DFT results

r2SCAN+D3(BJ) gives the (010) surface of Ga3AlBAs5 (Cm, monoclinic) (thickness t = 7.7 Å) an ionization energy of 5.3 eV.
HSE06 predicts that the (010) surface of Ba2GeO2Te2 (P21/m) (12.8 Å film) has an ionization energy of 5.5 eV.
HISS predicts that a 2D sheet of Mo3S2Se4 (remark: doubtful) has an ionization energy of 5.8 eV.
HSE06 gives the (010) surface of LiSrAs (Pnma, orthorhombic) (thickness t = 9.0 Å) an ionization energy of 3.4 eV.
HSE06 gives the (111) surface of Rb2PdF6 (Fm-3m, cubic) (thickness t = 19.8 Å) an ionization energy of 8.7 eV.
vdW-DF-cx gives the (10-10) surface of Rb2NaRhBr6 (P-3m1, trigonal) (thickness t = 12.7 Å) an ionization energy of 5.0 eV.
HISS predicts that a 2D sheet of Cu2CrS4 (P-42m, tetragonal) (number of layers: 3) has an ionization energy of 6.3 eV.
HSE06 predicts that the (010) surface of Cs2AuCdO (P2_1/m, monoclinic) (thickness t = 9.7 Å) has an ionization energy of 2.5 eV.
HSE06 predicts that the (010) surface of Sr2UCu2S5 (C2/m, monoclinic) (thickness t = 5.9 Å) (remark: doubtful) has an ionization energy of 4.6 eV.
rev-vdW-DF2 predicts that the (010) surface of SrGaBi (Pnma, orthorhombic) (thickness t = 9.7 Å) has an ionization energy of 3.8 eV.
r2SCAN-L gives a 2D sheet of As2OS2 (P1, triclinic) (number of layers: 2) an ionization energy of 5.7 eV.
r2SCAN+D3(BJ) gives the (010) surface of Mg3ZnO4 (Cm, monoclinic) (thickness t = 6.6 Å) an ionization energy of 5.7 eV.